Computed values

According to r2SCAN+rVV10, one NH3 molecule in amorphous Si4O5N2 (at one cell's lowest site, centred 2.17 Å from the nearest atom of the undisturbed glass, closest contact N to Si 1.98 Å, at rest) (remark: a learned potential made the glass) has a 7th highest harmonic vibrational wavenumber of the guest in the rigid glass of 890 cm⁻¹, a 8th highest harmonic vibrational wavenumber of the guest in the rigid glass of 840 cm⁻¹, a 9th highest harmonic vibrational wavenumber of the guest in the rigid glass of 430 cm⁻¹, a 10th highest harmonic vibrational wavenumber of the guest in the rigid glass of 330 cm⁻¹, a 11th highest harmonic vibrational wavenumber of the guest in the rigid glass of 270 cm⁻¹ and a 12th highest harmonic vibrational wavenumber of the guest in the rigid glass of 190 cm⁻¹. According to r²SCAN, an O atom (bonded to 1 In and 2 Ga; 3.80 Å from the defect) at an O vacancy holding one H (charge +1; as H on metal; the missing O was bonded to 3 In and 1 Ga; nearest metals In at 2.1 Å, Ga at 2.2 Å, In at 2.3 Å, In at 2.7 Å and Zn at 3.0 Å) in a-InGaZnO (In:Ga:Zn = 4:1:1) (remark: such values missed their lab check; a learned potential made the glass) has a C_Q(¹⁷O) of 4.43 MHz and a quadrupolar asymmetry parameter η<sub>Q</sub> of 0.48. According to ωB97M-V//ωB97X-D3(BJ), the gas-phase ion-pair formation e⁻ + GaMe(NH2)2 → Ga(NH2)2⁺ + CH3⁻ + e⁻ (remark: not checked against measurements) has an E<sub>th</sub> (thermochemical, 0 K) of 9.90 eV. According to HSE06, a Sb<sub>W</sub> center in 2H-WS<sub>2</sub> [P6<sub>3</sub>/mmc] (remark: a charge may not be stable; this method missed its lab check) has a lowest thermodynamically stable charge state of -2 e. According to PBEsol ΔSCF on r2SCAN+rVV10 geometries, an S atom (bonded to 2 H, and to Cu of the surface) of intact adsorbed H2S on bare Cu(111) (coverage 1.14 per nm²) (remark: not checked against measurements) has a XPS chemical shift of S 2p3/2 vs. S bonded to 2 H in H<sub>2</sub>S(g) (adsorbate-free surface work function added) of -1.36 eV. At the r2SCAN+rVV10 level, a surface Hf atom (bonded to 6 O, and to N of the adsorbate; 1.1 Å below the adsorbate-free surface's top heavy atom) beside intact adsorbed SiMe3(NHSiMe3) on bare (-111) surface of monoclinic HfO<sub>2</sub> (0.76 nm⁻² coverage) (remark: at best metastable, as a reacted form is lower) shows a d<sub>min</sub>(Hf–O) of 2.09 Å, a largest bonded Hf–O distance of 2.23 Å and a surface–adsorbate Hf–N bond length of 2.51 Å. At the ωB97M-V//ωB97X-D3(BJ) level, gaseous Hf(OH)2 (name: dihydroxohafnium) shows a Hf 5d weight in the excess-electron MO of the relaxed anion of 96 % and an rms radius of the added electron's orbital at the anion equilibrium geometry of 1.6 Å. At the r²SCAN level, wz-Al<sub>0.67</sub>Sc<sub>0.33</sub>N with a cation-site Y concentration of 8.33% ((0001) film, +2% epitaxial strain, one Al<sub>28</sub>Sc<sub>16</sub>Y<sub>4</sub>N<sub>48</sub> SQS supercell) (remark: not checked against measurements) shows a longitudinal wave velocity along the c axis at constant electric displacement of 8.07 km/s. According to ωB97M(2)//PBE0-D3(BJ), the gas-phase reaction Mo(NEtMe)4 → Mo(NHMe)(NEtMe)3 + C2H4 (remark: not checked against measurements) has a one-step activation enthalpy at 298 K of 279.8 kJ mol⁻¹. At the r²SCAN level, an O atom (bonded to 1 In and 4 Zn; 3.38 Å from the defect) at an O vacancy (charge +2; the missing O was bonded to 4 Zn; nearest metals Zn at 1.9 Å, Zn at 2.0 Å, Zn at 2.1 Å, Zn at 2.5 Å and Zn at 2.9 Å) in amorphous indium-zinc oxide (1:5 In:Zn) (remark: not checked against measurements; a learned potential made the glass; without the cell's charged background, about 0.2 eV higher per unit of positive charge; with the core hole its sign may differ) shows an O 1s binding energy shift in the initial-state approximation, relative to the O mean in the pristine film of 0.23 eV and an initial-state O 1s core-level binding energy shift relative to the same atom in the defect-free structure of 0.17 eV. According to HSE06 on r2SCAN+rVV10 geometries, O-deficient, Sc-doped monoclinic HfO<sub>2</sub> (P21/c), 18.8% of cation sites holding Sc and 4.69% of O sites empty for charge neutrality (cell and ions relaxed to zero stress, single Hf<sub>26</sub>Sc<sub>6</sub>O<sub>61</sub> SQS cell) (remark: not checked against measurements; the polar phase is strongly distorted; a more distorted form of the stress-free polar phase is lower) has an energy relative to the polar o-phase (Pca2_1) of -71.4 meV per formula unit. At the detailed balance with unit sticking on r2SCAN+rVV10//rev-vdW-DF2 level, TiI3 adsorbed on Si-terminated C54-TiSi2(111) (remark: the same calculation in rev-vdW-DF2 missed its lab check on binding energies) shows a log₁₀ of the desorption rate coefficient in s⁻¹ at 200 °C of -11.1, a log₁₀ of the desorption rate coefficient in s⁻¹ at 300 °C of -6.2 and a log₁₀ of the desorption rate coefficient in s⁻¹ at 400 °C of -2.7. At the r²SCAN level, Al at the Cu(111)/TiN(111) coincidence interface with Ti-terminated TiN (one impurity atom per 0.66 nm², near-coincidence match of 4:3 surface cells, in-plane rotation 30°, misfit accommodated by straining TiN -2.4% and -2.4%) (remark: this method missed its lab check; an idealized interface, with no sites tried inside the TiN; the conductor would break within itself first) shows a change in Griffith work of interfacial separation per solute atom (Rice-Wang, negative if embrittling), solute on the TiN fracture surface of 0.95 eV and a ΔW<sub>sep</sub> (solute on the TiN fracture surface) of 0.23 J/m2. According to optB88-vdW//rev-vdW-DF2, the bond-breaking step that turns adsorbed CH<sub>2</sub>NH<sub>2</sub> into adsorbed CHNH<sub>2</sub> plus hydrogen adatom on Ni/Si-terminated NiSi(111) (remark: the same calculation in rev-vdW-DF2 missed its lab check) has a reaction barrier measured from the adsorbed reactant of 1.31 eV. According to r2SCAN+rVV10, tetragonal (P42/nmc) ZrO<sub>2</sub>:La with La at a cation-site fraction of 6.25% and compensating V_O at an O-site fraction of 1.56% (epitaxially strained to the (111) plane of the polar phase at -2% biaxial strain, in its own lowest-energy orientation, single Zr<sub>30</sub>La<sub>2</sub>O<sub>63</sub> SQS) (remark: not checked against measurements) has a shortest cell edge in the pseudocubic setting of 5.108 Å, an intermediate-length cell edge in the pseudocubic setting of 5.114 Å and a largest pseudocubic lattice parameter of 5.229 Å. At the r2SCAN+rVV10 level, SiBr4 adsorbed on hydroxylated α-Al2O3(0001), with 15.3 bridging OH per nm² (coverage 0.73 per nm², intact) shows a smallest H-acceptor separation among surface-donated O-H···Br hydrogen bonds of 2.66 Å and a largest change in Br-Si bond length on adsorption of 0.008 Å. According to HSE06, a Ta<sub>Al</sub> center in YAl<sub>3</sub>N<sub>4</sub> [Cm] (ordered alloy, Wyckoff position 2a, coordinated by 4 N at an average distance of 1.95 Å) has a highest stable defect charge state of 2 e. According to r2SCAN+rVV10, the reaction [C4H11O2Si]* + Ru(tmm)(CO)3 → [C4H11O2Si]Ru(tmm)(CO)2* + CO (Ru(tmm)(CO)3 = tricarbonyl(trimethylenemethane)ruthenium) at a full inhibitor layer of butyltrihydroxysilane (bound by Si(nBu)(OH)3 + H* → SiC4H11O2* + H2O; 2.8 per nm²) on amorphous SiO<sub>2</sub> with 4.1 OH/nm² (1.45 nm² periodic slab model) (remark: not checked against measurements; one patch of a glass that a learned potential made; the slab has a lower form) has an energy change of reaction from isolated reactants to adsorbed products of 0.67 eV. According to ωB97M-V/C-PCM//B3LYP-D4, the aqueous oxidation of the Ga-As bond of Ga(OH)2(H2O)-AsH2 (a cluster model of GaAs) by H2O2 (4 further explicit waters, etchant at 1 mol/L, an alternative to the lowest path found, multistep oxidation) (remark: this method missed its lab check; probably too high, as this functional overestimates saddles with a long O-O bond; the metal has fewer neighbors than in many solids, so may react far more easily than its film; the metal may hold too few waters; ωB97M-V's barriers on metals are below measured ones) has a ΔG‡(25 °C, largest rise from reactants or any earlier minimum) of 114.6 kJ mol⁻¹. At the r2SCAN on HSE06 geometries level, Al<sub>Zn</sub>–V<sub>In</sub> in InGaZnO<sub>4</sub> [P2/m] (Ga and Zn ordered in rows, charge -1, spin 1/2, on the In site with 6 O at a mean 2.19 Å, about Cs symmetry, nucleus: In with 6 O at 2.10 to 2.28 Å, 2.22 Å from the atom with the most spin, mean of 2 alike) (remark: the isotropic part lacks core polarization) shows a Fermi contact hyperfine parameter a of ¹¹⁵In of -80.6 MHz and a ¹¹⁵In anisotropic HF coupling A<sub>aniso</sub> (A∥ = A<sub>iso</sub> + 2A_aniso) of -2.43 MHz. At the transition-state theory with Eckart tunneling on r2SCAN-D4//ωB97X-D3(BJ) level, the gas-phase ligand exchange SiBr4 + Si2H6 → SiHBr3 + SiH3SiH2Br (remark: not checked against measurements) shows a log10 of the bimolecular rate constant in cm³/(molecule·s) at 100 °C (high-pressure limit) of -37.1, a log10 of the bimolecular rate constant in cm³/(molecule·s) at 200 °C (high-pressure limit) of -32.3, a log10 of the bimolecular rate constant in cm³/(molecule·s) at 300 °C (high-pressure limit) of -29.1 and a log10 of the bimolecular rate constant in cm³/(molecule·s) at 400 °C (high-pressure limit) of -26.8. According to LDA, a 5-layer stack of MoS2 in AbA CaC AcA BaB AbA stacking (registry given bottom first, anions in caps) (remark: not checked against measurements; the LDA lacks long-range dispersion) has an interlayer adhesion energy per interface of 12.72 meV Å⁻². According to PBEsol, Ca-substituted perovskite BaTiO<sub>3</sub> (5 Ca on Ba sites per 8 formula units) (Pmm2 (No. 25), one unstressed SQS cell, pseudocubic setting with a ≤ b ≤ c) (remark: not checked against measurements; the perovskite cell's tilts and polarity may come from its cation order; includes local shifts around the defects) has an average polar shift of Ti in the a direction of 0.000 Å, an average Ti polar off-centering along b of 0.000 Å and a mean polar off-centring of titanium along the c axis of 0.213 Å. According to B2GP-PLYP-D3(BJ)//ωB97X-D3(BJ), the gas-phase dissociation HfCp(OMe)2 → HfCp(OMe) + OCH3 (remark: not checked against measurements) has a bond dissociation energy (BDE) at 0 K of 5.14 eV.